Formula, Symmetry, Method, Heat of formation [eV/atom], experimental value
ScPdAs, F-43m, r2SCAN+rVV10, -1.1, -
BaTiS₃ (barium titanium sulfide), "Cmc2₁, No. 36", r²SCAN, -2.0, -
NiRbPO₄, "Pna2₁, No. 33", r2SCAN+U, -2.2, -
Ca₂ZnAs₂ (calcium zinc arsenide), "Cmc2₁, No. 36", r²SCAN, -1.2, -
RbCdSb (rubidium cadmium antimonide), "Pnma, No. 62", HSEsol, -0.4, -
BaB₂O₄, "R3̄, No. 148", r²SCAN, -2.9, -
TlF (thallium fluoride), "Pbcm, No. 57", r2SCAN+rVV10, -1.9, "formation enthalpy -325 kJ/mol, or -1.68 eV/atom (298 K)"
Pb2WO5, I4mm, PBE, -1.7, -
MgOsSi (magnesium osmium silicide), "Fdd2, No. 43", r²SCAN, -0.2, -
CaEu₄N₃ (calcium europium nitride), "R3m, No. 160", r²SCAN, -1.0, -
Li3Y3Sb4, I-43d, r²SCAN, -0.9, -
TiMn3P2, P21/m, r²SCAN, -0.8, -
K₅Mo₁₁O₃₁ (potassium molybdenum oxide), "P1, No. 1", r2SCAN+U, -2.0, -
CsLaCd₂Te₄ (cesium lanthanum cadmium telluride), "P3m1, No. 156", r²SCAN, -1.1, -
NaCoS₂ (sodium cobalt sulfide), "P3̄m1, No. 164", r²SCAN, -0.8, -
BiPt2Te3, P-3m1, r2SCAN+rVV10, -0.4, -
KNi₂AlO₆ (potassium nickel aluminum oxide), "Cm, No. 8", r2SCAN+rVV10, -1.8, -
Yb₆Ni₃Al₇O₂₄ (ytterbium nickel aluminum oxide), "I4₁/a, No. 88", r2SCAN+U, -3.0, -
GdCuS₂ (gadolinium copper sulfide), "P2₁/c, No. 14", r2SCAN+D3, -1.6, -
Gd₃UN₄ (gadolinium uranium nitride), "I4/mmm, No. 139", r²SCAN, -1.7, -
cubic BiNa₃, -, r²SCAN, -0.5, BiNa3 (P63/mmc): formation enthalpy -190.5 kJ/mol
RbBiTe₂ (rubidium bismuth telluride), "R3̄m, No. 166", r²SCAN, -0.7, -
rock salt LiBr, -, r2SCAN+U+rVV10, -1.7, "formation enthalpy -83.9 kcal/mol (NaCl type, 298 K)"
H₃OCl₅, "Cm, No. 8", PBE+D3, -0.6, -